Computed values

Zr2Mo3Al (P6_3/mmc, No. 194) (spin-orbit: if heavy) was studied in phonons alone in r2SCAN, at 300 K, where its phonon-limited resistivity at 300 K equals 30.21 μΩ cm and its mean free path of electrons at 300 K equals 3.7 nm.

Zr5Si3B (P6_3/mcm, No. 193) (spin-orbit: if heavy) was studied in phonons alone in r2SCAN, at 300 K, where its phonon-limited resistivity at 300 K equals 109.10 μΩ cm and its mean free path of electrons at 300 K equals 2.1 nm.

Within the Boltzmann equation for a metal (on r2SCAN's electron-phonon coupling, with PBEsol's spin-orbit correction), TaV3B6 (Amm2, No. 38) (spin-orbit: if heavy) is found to have a phonon-limited resistivity at 300 K of 16.77 μΩ cm, a phonon-limited resistivity at 300 K along the best direction in r2SCAN, with any correction for spin-orbit coupling of 13.61 μΩ cm, a ratio of the highest to the lowest resistivity by direction in r2SCAN, with any correction for spin-orbit coupling of 1.72, a mean free path of electrons at 300 K in r2SCAN, with any correction for spin-orbit coupling of 7.2 nm, a Drude lifetime of the electrons at 300 K in r2SCAN, with any correction for spin-orbit coupling of 15.1 fs and a resistivity at 300 K of a square wire 8 nm wide in r2SCAN, with any correction for spin-orbit coupling of 23.9 μΩ cm.

Within phonons alone in r2SCAN, at 300 K, Mg2TiAlB8 (P6/mmm) (spin-orbit: if heavy) is found to have a phonon-limited resistivity at 300 K of 8.08 μΩ cm and a mean free path of electrons at 300 K in r2SCAN, with any correction for spin-orbit coupling of 25.0 nm.

Within phonons alone in r2SCAN, at 300 K, ScZrAl6 (Fm-3m, No. 225) (spin-orbit: if heavy) is found to have a phonon-limited resistivity at 300 K of 10.87 μΩ cm and a mean free path of electrons at 300 K in r2SCAN, with any correction for spin-orbit coupling of 15.1 nm.

Ru4Si3 (I4/mmm, No. 139) (spin-orbit: if heavy) was studied in phonons alone in r2SCAN, at 300 K, where its phonon-limited resistivity at 300 K equals 22.42 μΩ cm and its mean free path of electrons at 300 K in r2SCAN, with any correction for spin-orbit coupling equals 7.7 nm.

Within phonons alone in r2SCAN, at 300 K, LiNiGa2 (Fm-3m, No. 225) (spin-orbit: if heavy) is found to have a phonon-limited resistivity at 300 K of 7.17 μΩ cm and a mean free path of electrons at 300 K in r2SCAN, with any correction for spin-orbit coupling of 14.4 nm.

Within phonons alone in PBEsol, with the spins held in order, at 300 K, B2 FeCo (Pm-3m, No. 221) is found to have a phonon-limited resistivity at 300 K of 2.44 μΩ cm and a phonon-limited mean free path of electrons at 300 K of 59.9 nm. In experiments on FeCo (phase not stated), the resistivity is 7 μΩ cm (298 K, V-free equiatomic alloy).

Within phonons alone in r2SCAN, at 300 K, Ti2V5C4N3 (R-3m, No. 166) (spin-orbit: if heavy) is found to have a phonon-limited resistivity at 300 K of 86.55 μΩ cm and a mean free path of electrons at 300 K in r2SCAN, with any correction for spin-orbit coupling of 4.4 nm.

Within phonons alone in PBEsol, with the spins held in order, at 300 K, NiCr4Te4 (P-43m, No. 215) is found to have a phonon-limited resistivity at 300 K of 35.14 μΩ cm and a phonon-limited mean free path of electrons at 300 K of 6.7 nm.

Within phonons alone in r2SCAN, at 300 K, YCu2Ge2 (I4/mmm) (spin-orbit: if heavy) is found to have a phonon-limited resistivity at 300 K of 14.07 μΩ cm and a mean free path of electrons at 300 K in r2SCAN, with any correction for spin-orbit coupling of 13.9 nm.

Mg3B5C (Amm2, No. 38) (spin-orbit: if heavy) was studied in phonons alone in r2SCAN, at 300 K, where its phonon-limited resistivity at 300 K equals 5.13 μΩ cm and its mean free path of electrons at 300 K in r2SCAN, with any correction for spin-orbit coupling equals 33.9 nm.

La3RhO (Pnma, No. 62) (spin-orbit: if heavy) was studied in phonons alone in r2SCAN, at 300 K, where its phonon-limited resistivity at 300 K equals 335.39 μΩ cm and its mean free path of electrons at 300 K equals 1.2 nm.

HfAl3 (hafnium trialuminide) (I4/mmm, No. 139) (spin-orbit: if heavy) was studied in the Boltzmann equation for a metal (on r2SCAN's electron-phonon coupling, with PBEsol's spin-orbit correction), where its phonon-limited resistivity at 300 K equals 13.93 μΩ cm, its phonon-limited resistivity at 300 K along the best direction in r2SCAN, with any correction for spin-orbit coupling equals 11.23 μΩ cm, its ratio of the highest to the lowest resistivity by direction in r2SCAN, with any correction for spin-orbit coupling equals 2.38, its mean free path of electrons at 300 K in r2SCAN, with any correction for spin-orbit coupling equals 14.4 nm, its Drude lifetime of the electrons at 300 K in r2SCAN, with any correction for spin-orbit coupling equals 17.7 fs and its resistivity at 300 K of a square wire 8 nm wide in r2SCAN, with any correction for spin-orbit coupling equals 29.5 μΩ cm.

Within phonons alone in r2SCAN, at 300 K, Sc2TiB4S (P-6m2, No. 187) (spin-orbit: if heavy) is found to have a phonon-limited resistivity at 300 K of 15.30 μΩ cm and a mean free path of electrons at 300 K in r2SCAN, with any correction for spin-orbit coupling of 10.9 nm.

Fe4Pd3Pt (P4/mmm) was studied in phonons alone in PBEsol, with the spins held in order, at 300 K, where its phonon-limited resistivity at 300 K equals 3.22 μΩ cm and its phonon-limited mean free path of electrons at 300 K equals 54.0 nm.